{"compound": "Cs2NiP2O7", "space_group": "Cc", "method": "r2SCAN", "net spin moment [μ_B/atom]": 0.17}
{"compound": "NiFe", "space_group": "R-3m", "method": "PBEsol", "net spin moment [μ_B/atom]": 1.57, "experimental value": "Fe0.5Ni0.5 (alloy, Fm-3m): saturation moment per atom 1.56 μB (single crystal, 300 K, disordered, volume magnetization)"}
{"compound": "VCuCl2F", "space_group": "C2/m", "system": "at p = 1.5 GPa", "method": "r2SCAN", "net spin moment [μ_B/atom]": 0.00}
{"compound": "VFeP2S6", "space_group": "C2", "system": "+1% (001) biaxial strain", "method": "LDA", "net spin moment [μ_B/atom]": 0.10}
{"compound": "B2 NiMn", "space_group": "Pm-3m", "system": "[111] axis strained uniaxially by -3%", "method": "revPBE", "net spin moment [μ_B/atom]": 2.22}
{"compound": "FeNiBr4", "space_group": "C2/m", "system": "on the lattice of FeNiCl4", "method": "vdW-DF-cx", "net spin moment [μ_B/atom]": 1.00}
{"compound": "LiCuMnF4", "space_group": "Imma", "method": "PBE+U", "net spin moment [μ_B/atom]": 0.71}
{"compound": "HfVN2", "space_group": "P4/mmm", "method": "PBEsol", "remark": "not the ground state", "net spin moment [μ_B/atom]": 0.33}
{"compound": "VCrSe2", "space_group": "C2/m", "system": "ε_biax = +2% in the (001) plane, all other strains zero", "method": "PBEsol", "net spin moment [μ_B/atom]": 0.00}
{"compound": "CoFeB", "space_group": "Ima2", "system": "-1.6% biaxial strain in the (001) plane", "method": "PBEsol", "net spin moment [μ_B/atom]": 0.94}
{"compound": "Fe3Co2Mn", "space_group": "P4/mmm", "method": "PBE", "net spin moment [μ_B/atom]": 2.00}
{"compound": "Co2AgPd", "space_group": "P2/m", "system": "+1% uniaxial strain along [001]", "method": "revPBE", "net spin moment [μ_B/atom]": 0.95}